DFT results

amorphous mixed oxide of indium, gallium and zinc in the atomic proportions 2:1:1, O atom (bonded to 1 Ga and 3 Zn at 1.84 to 2.49 Å), quenched, defect-free, sample ID 3 / HSE06 on r2SCAN geometries (remark: such values missed their lab check; a learned potential made the glass) / quadrupole coupling C_Q of ¹⁷O: 4.48 MHz
indium zinc oxide (amorphous, 2 In per 1 Zn), O atom (bonded to 4 In at 2.12 to 2.40 Å), quenched, defect-free, sample ID 2 / r2SCAN with semicore states (remark: such values missed their lab check; a learned potential made the glass) / quadrupole coupling C_Q of ¹⁷O: 2.97 MHz
indium gallium oxide (amorphous, 3 In per 1 Ga), O atom (bonded to 4 In; 3.21 Å from the defect) at interstitial H (charge +1; as a hydroxyl; nearest metals In at 2.8 Å, Ga at 2.9 Å, In at 2.9 Å, In at 3.1 Å and In at 3.1 Å) / LAK on r2SCAN geometries (remark: such values missed their lab check; a learned potential made the glass; includes a lasting rearrangement of the glass) / quadrupole coupling C_Q of ¹⁷O: -2.18 MHz
indium zinc oxide (amorphous, 1 In per 2 Zn), O atom (bonded to 1 In and 3 Zn; 2.21 Å from the defect) at interstitial H (charge +1; as a hydroxyl; nearest metals Zn at 2.4 Å, Zn at 2.6 Å, Zn at 2.6 Å, In at 2.7 Å and Zn at 2.8 Å) / LAK on r2SCAN geometries (remark: such values missed their lab check; a learned potential made the glass) / quadrupole coupling C_Q of ¹⁷O: 2.24 MHz
amorphous InGaZnO₄, O atom (of a hydroxyl; neighbours Ga at 2.00 Å (which has 5 O), In at 2.28 Å (5 O); H at 0.982 Å; 0.98 Å from the defect) at interstitial H (charge +1; as a hydroxyl; nearest metals Ga at 2.4 Å, In at 2.6 Å, Ga at 2.8 Å, Ga at 2.9 Å and Zn at 3.0 Å) / LAK on r2SCAN geometries (remark: such values missed their lab check; a learned potential made the glass; includes a lasting rearrangement of the glass) / quadrupole coupling C_Q of ¹⁷O: 6.50 MHz / field-gradient asymmetry η: 0.84
amorphous mixed oxide of indium, gallium and zinc in the atomic proportions 1:3:2, O atom (bonded to 3 Zn; to 1 Ga and 3 Zn without the defect; 3.35 Å from the defect) at interstitial H (charge +1; as a hydroxyl; nearest metals Ga at 2.3 Å, Zn at 2.4 Å, Ga at 3.3 Å, Zn at 3.3 Å and Zn at 3.4 Å) / LAK on r2SCAN geometries (remark: such values missed their lab check; a learned potential made the glass) / quadrupole coupling C_Q of ¹⁷O: 4.49 MHz
amorphous mixed oxide of indium, gallium and zinc in the atomic proportions 3:1:2, O atom (bonded to 2 In and 1 Ga; 2.89 Å from the defect) at an O vacancy (charge +2; the missing O was bonded to 3 In and 1 Ga; nearest metals Ga at 2.2 Å, In at 2.3 Å, In at 2.4 Å, In at 2.5 Å and Zn at 3.2 Å) / HSE06 on r2SCAN geometries (remark: such values missed their lab check; a learned potential made the glass) / quadrupole coupling C_Q of ¹⁷O: 4.08 MHz
amorphous In-Ga-Zn oxide (In:Ga:Zn = 2:3:1), O atom (bonded to 3 In and 1 Ga; 3.01 Å from the defect) at an O vacancy holding two H (charge +2; as one H on metal and a hydroxyl; the missing O was bonded to 1 In and 2 Ga; nearest metals Ga at 2.0 Å, In at 2.0 Å, Ga at 2.5 Å, Zn at 3.5 Å and Ga at 3.5 Å) / LAK on r2SCAN geometries (remark: such values missed their lab check; a learned potential made the glass) / quadrupole coupling C_Q of ¹⁷O: 1.94 MHz
amorphous mixed oxide of indium, gallium and zinc in the atomic proportions 1:1:4, O atom (bonded to 1 In and 3 Zn at 1.91 to 2.25 Å), quenched, defect-free, sample ID 2 / HSE06 on r2SCAN geometries (remark: such values missed their lab check; a learned potential made the glass; the sign means little, as η is near 1) / quadrupole coupling C_Q of ¹⁷O: 0.97 MHz
amorphous In-Zn oxide (In:Zn = 1:3), O atom (bonded to 1 In and 3 Zn; 3.09 Å from the defect) at an O vacancy holding one H (charge -1; as H on metal; the missing O was bonded to 1 In and 3 Zn; nearest metals In at 1.4 Å, Zn at 1.8 Å, Zn at 2.1 Å, Zn at 2.7 Å and Zn at 3.3 Å) / r2SCAN meta-GGA (remark: such values missed their lab check; a learned potential made the glass; it may ionize in a larger cell; metals trap two of the electrons, and in HSE06 such forms are almost never as stable as charge +1) / quadrupole coupling C_Q of ¹⁷O: -2.64 MHz / field-gradient asymmetry η: 0.28
amorphous mixed oxide of indium, gallium and zinc in the atomic proportions 4:2:3, O atom (bonded to 1 In, 1 Ga and 1 Zn at 1.80 to 2.06 Å), quenched, defect-free, sample ID 6 / LAK on r2SCAN geometries (remark: such values missed their lab check; a learned potential made the glass) / quadrupole coupling C_Q of ¹⁷O: 4.36 MHz
amorphous In-Ga oxide (In:Ga = 1:1), O atom (bonded to 2 In and 1 Ga; 3.17 Å from the defect) at an O vacancy (charge 0; the missing O was bonded to 3 In and 1 Ga; nearest metals Ga at 1.8 Å, In at 1.8 Å, In at 2.2 Å, In at 2.5 Å and Ga at 3.3 Å) / LAK on r2SCAN geometries (remark: such values missed their lab check; a learned potential made the glass) / quadrupole coupling C_Q of ¹⁷O: 5.03 MHz
amorphous In-Ga-Zn oxide (In:Ga:Zn = 5:1:3), O atom (bonded to 4 In; 3.60 Å from the defect) at interstitial H (charge +1; as a hydroxyl; nearest metals In at 2.5 Å, In at 2.6 Å, In at 2.7 Å, In at 2.7 Å and In at 3.0 Å) / HSE06 on r2SCAN geometries (remark: such values missed their lab check; a learned potential made the glass) / quadrupole coupling C_Q of ¹⁷O: -3.12 MHz
indium gallium oxide (amorphous, 2 In per 1 Ga), O atom (bonded to 3 In and 1 Ga at 1.83 to 2.49 Å), quenched, defect-free, sample ID 1 / LAK on r2SCAN geometries (remark: such values missed their lab check; a learned potential made the glass) / quadrupole coupling C_Q of ¹⁷O: 3.73 MHz
amorphous mixed oxide of indium, gallium and zinc in the atomic proportions 3:2:1, O atom (bonded to 1 In, 1 Ga and 1 Zn; 2.81 Å from the defect) at an O vacancy holding one H (charge +1; as H on metal; the missing O was bonded to 2 In, 1 Ga and 1 Zn; nearest metals Ga at 1.9 Å, Zn at 2.5 Å, In at 2.7 Å, In at 3.1 Å and In at 3.6 Å) / HSE06 on r2SCAN geometries (remark: such values missed their lab check; a learned potential made the glass) / quadrupole coupling C_Q of ¹⁷O: 5.99 MHz
amorphous mixed oxide of indium, gallium and zinc in the atomic proportions 1:4:1, O atom (bonded to 1 In, 1 Ga and 1 Zn at 1.84 to 2.07 Å) (the lower in coupling of 2 such), quenched, defect-free, sample ID 1 / HSE06 on r2SCAN geometries (remark: such values missed their lab check; a learned potential made the glass) / quadrupole coupling C_Q of ¹⁷O: 3.29 MHz
amorphous mixed oxide of indium, gallium and zinc in the atomic proportions 1:2:1, O atom (bonded to 2 In, 1 Ga and 1 Zn at 1.89 to 2.32 Å), quenched, defect-free, sample ID 4 / r2SCAN with semicore states (remark: such values missed their lab check; a learned potential made the glass) / quadrupole coupling C_Q of ¹⁷O: -3.83 MHz
amorphous mixed oxide of indium, gallium and zinc in the atomic proportions 2:1:2, O atom (bonded to 2 In and 1 Zn at 1.96 to 2.11 Å), quenched, defect-free, sample ID 4 / LAK on r2SCAN geometries (remark: such values missed their lab check; a learned potential made the glass; the sign means little, as η is near 1) / quadrupole coupling C_Q of ¹⁷O: -3.97 MHz
amorphous mixed oxide of indium, gallium and zinc in the atomic proportions 4:1:1, O atom (bonded to 1 In, 1 Ga and 1 Zn; 3.22 Å from the defect) at an O vacancy (charge +2; the missing O was bonded to 3 In and 1 Ga; nearest metals In at 2.2 Å, In at 2.4 Å, Ga at 2.6 Å, In at 2.8 Å and In at 3.8 Å) / r2SCAN meta-GGA (remark: such values missed their lab check; a learned potential made the glass) / quadrupole coupling C_Q of ¹⁷O: 6.79 MHz / field-gradient asymmetry η: 0.78
gallium zinc oxide (amorphous, 1 Ga per 5 Zn), O atom (bonded to 4 Zn; 2.83 Å from the defect) at an O vacancy (charge +2; the missing O was bonded to 4 Zn; nearest metals Zn at 1.9 Å, Zn at 2.4 Å, Zn at 2.7 Å, Zn at 2.8 Å and Ga at 3.1 Å) / HSE06 on r2SCAN geometries (remark: such values missed their lab check; a learned potential made the glass; includes a lasting rearrangement of the glass) / quadrupole coupling C_Q of ¹⁷O: 4.59 MHz
indium zinc oxide (amorphous, 5 In per 1 Zn), O atom (bonded to 4 In at 2.09 to 2.36 Å), quenched, defect-free, sample ID 1 / r2SCAN with semicore states (remark: such values missed their lab check; a learned potential made the glass) / quadrupole coupling C_Q of ¹⁷O: 2.19 MHz
amorphous mixed oxide of indium, gallium and zinc in the atomic proportions 2:1:3, O atom (bonded to 4 Zn; 3.08 Å from the defect) at an O vacancy (charge +2; the missing O was bonded to 2 In, 1 Ga and 1 Zn; nearest metals In at 2.4 Å, In at 2.5 Å, Zn at 2.6 Å, Ga at 2.8 Å and Zn at 2.9 Å) / r2SCAN meta-GGA (remark: such values missed their lab check; a learned potential made the glass) / quadrupole coupling C_Q of ¹⁷O: 2.38 MHz / field-gradient asymmetry η: 0.58
amorphous mixed oxide of indium, gallium and zinc in the atomic proportions 1:3:6, O atom (bonded to 1 Ga and 2 Zn; 3.55 Å from the defect) at an O vacancy (charge +2; the missing O was bonded to 1 Ga and 2 Zn; nearest metals Ga at 1.8 Å, Zn at 2.6 Å, Zn at 3.0 Å, Zn at 3.3 Å and Zn at 3.5 Å) / r2SCAN meta-GGA (remark: such values missed their lab check; a learned potential made the glass; includes a lasting rearrangement of the glass) / quadrupole coupling C_Q of ¹⁷O: 4.78 MHz / field-gradient asymmetry η: 0.54
amorphous mixed oxide of indium, gallium and zinc in the atomic proportions 5:1:6, O atom (bonded to 1 In and 3 Zn at 1.93 to 2.24 Å), quenched, defect-free, sample ID 3 / LAK on r2SCAN geometries (remark: such values missed their lab check; a learned potential made the glass) / quadrupole coupling C_Q of ¹⁷O: -1.89 MHz
amorphous mixed oxide of indium, gallium and zinc in the atomic proportions 10:1:1, O atom (bonded to 2 In and 1 Ga; 2.38 Å from the defect) at an O vacancy holding two H (charge 0; as two H on metals; the missing O was bonded to 2 In, 1 Ga and 1 Zn; nearest metals Ga at 2.2 Å, Zn at 2.2 Å, In at 2.2 Å, In at 2.3 Å and In at 3.6 Å) / LAK on r2SCAN geometries (remark: such values missed their lab check; a learned potential made the glass) / quadrupole coupling C_Q of ¹⁷O: 3.42 MHz
indium zinc oxide (amorphous, 1 In per 1 Zn), O atom (bonded to 4 In; 2.87 Å from the defect) at an O vacancy holding one H (charge +1; as H on metal; the missing O was bonded to 4 In; nearest metals In at 2.1 Å, In at 2.1 Å, In at 2.4 Å, In at 2.5 Å and In at 3.6 Å) / r2SCAN meta-GGA (remark: such values missed their lab check; a learned potential made the glass) / quadrupole coupling C_Q of ¹⁷O: 3.35 MHz / field-gradient asymmetry η: 0.18
amorphous In₂O₃, O atom (bonded to 4 In at 2.10 to 2.23 Å), quenched, defect-free, sample ID 3 / HSE06 on r2SCAN geometries (remark: such values missed their lab check; a learned potential made the glass) / quadrupole coupling C_Q of ¹⁷O: 2.56 MHz
indium gallium oxide (amorphous, 1 In per 5 Ga), O atom (bonded to 2 In and 2 Ga; 2.94 Å from the defect) at an O vacancy holding one H (charge -1; as H on metal; the missing O was bonded to 3 Ga; nearest metals Ga at 1.9 Å, Ga at 2.0 Å, Ga at 2.6 Å, Ga at 3.2 Å and Ga at 3.4 Å) / r2SCAN meta-GGA (remark: such values missed their lab check; a learned potential made the glass; metals trap two of the electrons, and in HSE06 such forms are almost never as stable as charge +1; the sign means little, as η is near 1) / quadrupole coupling C_Q of ¹⁷O: -2.01 MHz / field-gradient asymmetry η: 0.94
amorphous Ga₂O₃, O atom (bonded to 3 Ga; 3.45 Å from the defect) (the lower in coupling of 2 such) at an O vacancy holding one H (charge -1; as H on metal; the missing O was bonded to 4 Ga; nearest metals Ga at 1.2 Å, Ga at 1.5 Å, Ga at 3.2 Å, Ga at 3.4 Å and Ga at 3.4 Å) / LAK on r2SCAN geometries (remark: such values missed their lab check; a learned potential made the glass; metals trap two of the electrons, and in HSE06 such forms are almost never as stable as charge +1) / quadrupole coupling C_Q of ¹⁷O: 3.92 MHz